First-principles data

Hf5 Mg3 N3 Zr1 in Cm | HISS (remark: doubtful) | mixing energy relative to MgZr2N and MgHf2N in the C2/m structure: -1.376 meV per atom